Relaxed structures from a DFT study of interstitial O near the interface of amorphous HfO2 on amorphous InGa3Zn2O8

They can include metastable forms and reference structures, such as a clean host or a free molecule. Learned potentials proposed many of the starting structures, and made any amorphous part.

A periodic cell (Ga30Hf40In10O161Zn20, charge -1, net moment 1 μB), relaxed in HSE06:
261
Lattice="11 0 0 0 11 0 0 0 25.96" pbc="T T T"
O 6.221 8.369 -0.001
Ga 0.889 4.873 0.085
Ga 1.742 9.352 0.439
O 0.569 1.349 0.469
O 4.412 -0.001 0.681
O 4.492 5.727 0.704
O 10.376 5.933 0.844
O 3.443 8.485 0.9
Zn 4.823 1.897 0.989
In 9.787 2.457 1.125
O 0.073 8.403 1.112
O 7.725 9.924 1.255
O 1.816 5.545 1.606
Zn 7.325 0.827 1.685
O 7.165 5.783 1.696
Zn 6.995 7.899 1.76
In 9.694 9.749 1.949
Zn 5.665 4.56 2.039
O 1.324 10.395 1.982
Ga 4.511 9.761 2.071
Ga 1.453 1.278 2.152
O 3.195 2.039 2.191
O 6.225 2.64 2.17
Ga 0.48 6.811 2.225
O 0.631 3.018 2.44
In 3.464 6.75 2.381
O 9.342 0.847 2.487
O 8.818 7.689 2.483
O 8.954 3.758 2.588
Ga 8.833 5.656 2.627
Zn 2.581 3.858 2.682
O 5.214 8.041 2.85
O 5.851 0.06 2.97
O 1.763 7.838 3.08
O 4.199 4.92 3.361
O 10.587 5.814 3.505
Zn 7.557 2.904 3.612
O 3.525 10.126 3.604
Zn 4.13 1.038 3.687
Ga 1.705 9.646 3.687
Ga 0.124 4.085 3.878
O 1.175 0.714 4.106
O 10.091 9.645 4.057
O 8.223 5.968 4.428
In 10.077 0.774 4.51
Ga 6.731 10.649 4.498
O 1.86 4.308 4.575
In 8.903 7.956 4.583
Ga 5.339 7.863 4.717
O 6.978 8.879 4.787
O 3.461 6.912 4.901
O 8.017 0.949 4.979
O 10.244 2.954 5.04
O 6.604 3.528 5.126
Ga 3.438 5.059 5.146
O 3.68 1.979 5.257
O 1.569 9.249 5.529
Ga 7.161 5.16 5.621
O 5.866 6.431 5.725
O 5.834 0.261 5.99
In 1.899 1.285 5.998
Ga 2.719 8.013 6.148
Zn 5.049 2.894 6.182
O 4.518 8.685 6.383
O 9.684 7.898 6.501
O 10.79 0.33 6.578
Zn 10.965 9.334 6.617
Ga 7.428 1.113 6.772
Ga 10.424 3.387 6.803
O 4.055 4.528 6.83
Ga 4.707 10.382 7.106
O 1.044 2.656 7.311
O 10.499 5.129 7.311
O 7.897 5.182 7.337
O 2.986 0.005 7.363
Zn 5.625 7.249 7.412
O 6.301 2.322 7.599
O 9.072 2.32 7.592
Ga 9.098 6.591 7.643
O 2.005 7.413 7.72
O 8.268 10.764 7.806
Ga 9.89 0.625 8.205
O 7.364 7.642 8.246
Zn 0.898 5.877 8.28
O 0.376 9.791 8.649
O 5.736 10.387 8.617
In 7.674 3.59 8.709
Ga 4.197 4.663 8.76
O 4.518 6.649 8.889
Ga 7.419 9.412 8.855
Ga 2.161 10.334 8.873
Zn 1.758 2.648 9.018
Zn 5.454 1.536 9.195
O 3.75 2.874 9.153
O 10.177 6.877 9.23
Ga 2.827 7.383 9.445
O 5.987 4.625 9.577
O 2.347 5.455 9.596
O 3.421 9.176 9.56
O 1.927 0.768 9.955
O 9.891 0.981 10.036
Ga 10.703 8.676 10
O 7.162 2.043 10.117
O 8.929 9.307 10.12
In 6.308 6.637 10.174
O 8.855 4.144 10.466
O 6.409 8.834 10.482
O 1.32 7.821 10.6
Ga 4.839 9.886 10.64
Ga 9.538 5.854 10.698
O 4.802 0.705 10.778
O 1.12 3.137 10.765
Ga 8.306 0.931 11.025
Zn 0.474 0.427 11.135
In 3.283 1.995 11.199
O 8.124 6.844 11.17
Ga 1.831 4.806 11.394
Zn 7.243 3.469 11.586
O 3.511 4.01 11.706
O 10.966 5.308 11.694
Ga 7.94 8.801 11.672
O 5.07 6.662 11.848
O 0.064 9.588 11.849
In 10.286 3.135 12.052
O 7.71 10.676 12.218
O 4.493 9.356 12.349
O 8.362 2.092 12.515
Ga 4.715 5.051 12.518
Ga 1.113 8.025 12.485
O 10.978 1.276 12.815
O 2.091 6.305 12.814
O 2.79 0.932 12.902
O 6.213 4.119 12.977
Zn 5.675 8.054 13.154
O 1.246 3.689 13.359
O 10.575 7.386 13.392
O 7.58 8.234 13.355
Zn 10.361 10.409 13.466
Zn 3.442 10.21 13.597
O 9.688 4.201 13.809
Hf 0.247 5.506 13.876
O 2.093 8.607 14.033
Hf 7.426 0.799 14.101
Hf 1.56 1.906 14.115
O 4.288 5.244 14.361
Zn 8.908 7.441 14.508
O 5.746 2.027 14.71
Hf 3.167 6.922 14.694
O 8.922 10.669 14.753
O 4.91 7.931 14.935
Hf 5.72 4.016 15.046
O 0.522 10.785 15.044
O 6.114 10.608 15.238
O 8.492 2.122 15.352
O 1.658 5.677 15.366
O 3.052 2.451 15.461
O 3.28 10.589 15.485
O 7.319 5.044 15.588
O 10.073 5.939 15.611
O 0.43 2.159 15.789
Hf 9.125 4.087 15.812
Hf 9.948 0.836 16.134
Hf 4.59 0.981 16.089
O 7.947 7.861 16.13
Hf 1.569 9.454 16.138
Hf 6.163 8.842 16.386
O 2.718 7.691 16.577
O 10.995 8.104 16.685
O 5.393 3.968 17.025
O 10.952 4.109 17.045
Hf 1.847 3.011 17.136
Hf 0.674 6.195 17.088
O 5.487 7.183 17.535
O 10.092 10.369 17.517
O 5.947 1.223 17.572
O 8.443 4.255 17.718
Hf 9.126 8.48 17.713
O 3.503 1.87 17.839
Hf 6.854 5.613 17.803
O 7.466 9.671 17.846
O 9.537 1.799 17.915
O 4.919 9.714 17.855
O 2.12 10.135 17.856
O 2.169 4.842 18.006
Hf 3.695 8.059 18.418
O 1.09 1.859 18.576
O 8.242 6.838 18.669
Hf 5.266 2.854 18.793
Hf 10.079 3.621 18.907
O 10.753 5.751 18.907
O 1.659 7.503 18.939
Hf 6.339 10.923 19.132
Hf 10.002 0.361 19.305
Hf 2.648 0.526 19.286
O 6.076 4.769 19.412
O 10.139 8.425 19.5
O 3.827 6.448 19.655
O 6.889 2.125 19.78
O 4.61 0.939 19.939
Hf 1.769 5.626 19.942
O 3.234 9.404 20.04
O 8.234 10.811 20.047
O 0.774 10.78 20.133
O 8.879 4.511 20.262
O 4.16 3.453 20.402
O 0.723 3.91 20.35
Hf 9.459 6.501 20.447
Hf 0.987 8.761 20.44
O 9.893 2.046 20.452
O 6.04 9.7 20.819
O 2.374 1.569 21.134
Hf 4.72 5.339 21.192
O 0.419 6.828 21.238
Hf 7.585 3.28 21.27
O 8.031 7.676 21.302
Hf 0.586 2.276 21.53
Hf 7.926 9.627 21.728
O 10.056 9.643 21.747
O 2.648 5.649 21.75
Hf 4.318 9.045 21.865
Hf 4.228 2.01 21.979
O 6.627 4.926 21.961
O 5.253 7.189 22.017
O 2.261 8.502 22.11
O 6.237 2.156 22.491
O 9.119 5.717 22.475
O 4.28 10.965 22.512
O 4.262 3.965 22.848
O 8.734 2.79 22.867
Hf 7.243 6.665 22.97
O 0.548 3.398 23.147
Hf 1.656 6.851 23.134
O 0.387 0.921 23.229
O 7.081 8.714 23.423
O 8.46 10.853 23.384
O 0.045 8.261 23.592
Hf 10.394 10.247 23.567
Hf 9.739 4.333 23.803
O 3.247 1.764 23.975
O 4.204 8.943 24.023
O 3.221 6.224 24.294
Hf 7.173 2.193 24.38
O 0.281 5.774 24.375
O 5.837 5.962 24.477
Hf 3.996 10.906 24.568
O 6.119 0.328 24.707
Hf 1.323 2.041 24.718
Hf 4.155 4.414 24.745
O 8.493 6.762 24.749
O 8.065 3.993 24.927
O 1.469 7.923 25.073
Hf 7.447 9.867 25.111
O 2.029 10.647 25.081
Hf 4.571 7.425 25.319
Hf 10.276 7.45 25.348
O 9.519 9.448 25.29
O 5.492 2.994 25.393
O 10.698 3.492 25.513
O 2.34 3.767 25.465
Zn 7.305 5.527 25.777
O 8.244 1.403 25.932

A periodic cell (Ga30Hf40In10O161Zn20, charge -2), relaxed in HSE06:
261
Lattice="11 0 0 0 11 0 0 0 25.96" pbc="T T T"
Ga 0.851 4.926 0.109
O 0.532 1.371 0.424
Ga 1.757 9.36 0.516
O 0.517 8.021 0.667
O 4.344 10.999 0.705
O 4.47 5.747 0.765
O 10.2 5.906 0.906
O 3.44 8.467 0.913
Zn 4.747 1.918 0.972
In 9.656 2.443 1.032
O 7.582 9.863 1.258
Zn 7.201 0.758 1.648
O 1.767 5.518 1.646
O 7.149 5.831 1.693
Zn 7.062 7.918 1.696
In 9.704 9.861 1.811
O 1.015 10.359 1.95
Ga 1.351 1.288 2.127
Zn 5.63 4.606 2.101
Ga 4.463 9.77 2.109
O 3.111 2.021 2.173
O 6.154 2.655 2.151
Ga 0.418 6.811 2.161
O 9.018 7.81 2.347
O 0.567 3.014 2.434
In 3.389 6.775 2.423
O 9.25 0.871 2.495
O 8.905 3.73 2.536
Ga 8.891 5.622 2.459
Zn 2.529 3.846 2.672
O 5.194 8.065 2.846
O 5.759 0.06 3.018
O 1.639 7.856 3.096
O 4.143 4.907 3.375
O 10.566 5.815 3.516
O 3.32 10.158 3.503
Zn 7.515 2.896 3.554
Zn 4.021 1.024 3.675
Ga 1.47 9.65 3.708
Ga 0.097 4.088 3.87
O 10.251 9.66 3.991
O 1.137 0.746 4.091
O 8.163 6.047 4.266
In 10.051 0.804 4.487
In 9.028 7.948 4.465
Ga 6.73 10.638 4.488
O 1.826 4.27 4.599
Ga 5.422 7.86 4.686
O 7.062 8.872 4.714
O 3.431 6.905 4.87
O 8.011 0.925 4.993
O 10.2 2.971 5.038
O 6.612 3.554 5.086
Ga 3.391 5.056 5.147
O 3.678 1.952 5.277
Ga 7.21 5.192 5.527
O 1.573 9.289 5.574
O 5.872 6.423 5.704
O 5.846 0.223 5.999
In 1.888 1.255 5.999
Zn 5.06 2.919 6.143
Ga 2.733 8.03 6.114
O 4.547 8.68 6.34
O 9.701 7.892 6.441
O 10.777 0.33 6.575
Zn 10.966 9.332 6.654
Ga 7.413 1.09 6.776
Ga 10.433 3.396 6.795
O 4.044 4.534 6.822
Ga 4.713 10.362 7.115
O 1.037 2.636 7.313
O 10.526 5.137 7.301
O 7.932 5.187 7.258
Zn 5.646 7.231 7.397
O 3.001 10.999 7.375
O 6.3 2.327 7.576
O 9.079 2.337 7.594
Ga 9.113 6.604 7.607
O 2.041 7.415 7.703
O 8.274 10.77 7.822
Ga 9.888 0.656 8.2
O 7.386 7.64 8.231
Zn 0.92 5.892 8.266
O 5.745 10.37 8.623
In 7.678 3.611 8.675
Ga 4.199 4.674 8.748
O 0.398 9.777 8.656
O 4.54 6.665 8.886
Ga 7.434 9.404 8.86
Ga 2.175 10.333 8.883
Zn 1.77 2.651 9.013
Zn 5.452 1.568 9.192
O 3.76 2.885 9.152
O 10.191 6.884 9.209
Ga 2.844 7.39 9.436
O 6.001 4.643 9.535
O 2.369 5.461 9.588
O 3.433 9.179 9.578
O 1.931 0.772 9.954
O 9.898 0.983 10.033
Ga 10.72 8.671 10.008
O 7.168 2.064 10.105
O 8.949 9.305 10.123
In 6.32 6.638 10.184
O 8.86 4.157 10.438
O 6.431 8.83 10.485
O 1.334 7.81 10.601
Ga 4.864 9.894 10.642
Ga 9.557 5.855 10.682
O 4.8 0.715 10.762
O 1.151 3.144 10.766
Ga 8.309 0.95 11.021
Zn 0.477 0.422 11.13
In 3.281 2.003 11.208
O 8.145 6.846 11.163
Ga 1.856 4.816 11.398
Zn 7.271 3.488 11.584
O 3.539 4.019 11.705
O 10.979 5.303 11.69
Ga 7.962 8.81 11.678
O 5.104 6.654 11.873
O 0.087 9.582 11.857
In 10.314 3.14 12.069
O 7.713 10.691 12.212
O 4.538 9.368 12.358
O 8.387 2.108 12.507
Ga 1.14 8.015 12.493
Ga 4.735 5.046 12.552
O 10.998 1.272 12.809
O 2.115 6.294 12.813
O 2.804 0.928 12.904
O 6.232 4.102 12.991
Zn 5.709 8.059 13.175
O 1.269 3.676 13.364
O 10.604 7.38 13.402
O 7.62 8.236 13.36
Zn 10.403 10.416 13.481
Zn 3.467 10.209 13.601
O 9.713 4.206 13.821
Hf 0.279 5.501 13.888
O 2.124 8.598 14.034
Hf 7.441 0.807 14.116
Hf 1.573 1.888 14.137
O 4.32 5.24 14.393
Zn 8.943 7.446 14.534
Hf 3.203 6.934 14.728
O 8.957 10.689 14.749
O 5.753 2.025 14.754
O 4.955 7.928 14.956
Hf 5.762 4.016 15.083
O 0.574 10.823 15.056
O 6.155 10.608 15.24
O 8.494 2.129 15.361
O 1.689 5.683 15.375
O 3.043 2.405 15.498
O 3.308 10.566 15.486
O 7.363 5.045 15.599
O 10.114 5.933 15.623
O 0.396 2.215 15.77
Hf 9.171 4.079 15.839
Hf 4.622 0.941 16.141
Hf 9.968 0.852 16.148
O 8.005 7.89 16.153
Hf 1.6 9.462 16.171
Hf 6.205 8.855 16.421
O 2.751 7.701 16.598
O 0.029 8.104 16.705
O 5.428 4.008 17.062
O 10.987 4.123 17.083
Hf 0.709 6.197 17.107
Hf 1.86 2.996 17.163
O 10.169 10.383 17.519
O 5.993 1.251 17.587
O 5.542 7.218 17.579
O 8.475 4.275 17.732
Hf 6.888 5.626 17.843
Hf 9.175 8.498 17.756
O 4.951 9.776 17.806
O 9.551 1.816 17.923
O 3.539 1.876 17.875
O 7.527 9.712 17.865
O 2.196 10.121 17.874
O 2.209 4.84 18.011
O 1.098 1.798 18.543
Hf 3.725 8.119 18.476
O 8.28 6.853 18.681
Hf 5.304 2.851 18.818
Hf 10.105 3.641 18.941
O 10.795 5.774 18.931
O 1.709 7.533 18.983
Hf 6.455 10.975 19.181
Hf 10.097 0.389 19.308
Hf 2.722 0.502 19.333
O 6.151 4.757 19.472
O 10.18 8.446 19.538
O 3.877 6.451 19.669
O 6.946 2.128 19.791
Hf 1.823 5.641 19.939
O 4.667 0.963 19.974
O 3.33 9.448 20.07
O 0.845 10.78 20.139
O 8.358 10.812 20.114
O 0.775 3.909 20.33
O 8.908 4.528 20.279
O 4.211 3.454 20.427
O 9.95 2.064 20.468
Hf 9.489 6.529 20.485
Hf 1.037 8.789 20.526
O 6.123 9.719 20.741
O 2.383 1.601 21.14
Hf 4.772 5.343 21.22
Hf 7.569 3.353 21.29
O 0.461 6.835 21.27
O 8.014 7.694 21.288
Hf 0.595 2.322 21.584
O 2.68 5.606 21.754
Hf 8.034 9.628 21.812
O 10.244 9.6 21.846
Hf 4.225 2.014 22.009
O 6.691 4.996 22.038
Hf 4.561 9.061 21.979
O 5.252 7.127 22.08
O 2.379 8.445 22.103
O 9.204 5.796 22.445
O 6.235 2.159 22.481
O 4.301 10.994 22.563
O 8.684 2.896 22.903
O 4.255 3.969 22.875
Hf 7.314 6.823 23.039
Hf 1.678 6.829 23.077
O 6.565 8.995 23.149
O 0.497 3.48 23.17
O 0.382 0.935 23.26
O 8.527 10.928 23.449
Hf 10.518 10.169 23.699
O 8.741 8.383 23.842
Hf 9.594 4.426 23.927
O 0.44 8.328 23.947
O 3.161 1.751 24.006
O 4.129 8.934 24.117
Hf 7.173 2.048 24.358
O 3.116 6.321 24.407
O 0.299 5.866 24.465
O 5.774 5.884 24.496
Hf 3.95 10.897 24.594
O 6.085 0.269 24.735
Hf 1.255 2.163 24.701
Hf 4.15 4.429 24.761
O 8.523 6.121 24.752
Hf 7.533 9.831 25.027
O 1.978 10.474 25.068
O 8.075 3.678 25.192
Hf 10.082 7.455 25.195
Hf 4.614 7.415 25.349
O 5.427 2.956 25.364
O 10.684 3.541 25.53
O 2.318 3.827 25.479
O 9.7 9.623 25.647
Zn 7.142 5.244 25.817
O 6.409 8.199 25.768
O 8.21 1.187 25.935
